Computed values

## tetragonal KCaP [P4/nmm]
TASK results
harmonic mean of the directional hole effective masses: 1.856 m_e